{"formula": "HfZrTi₂O₈", "sg": "Cm", "xc": "r2SCAN", "remark": "doubtful: it includes the strain energy of another functional's geometry", "ΔE_mix vs. C2/m ZrTiO₄ and C2/m HfTiO₄ [meV/atom]": -0.126}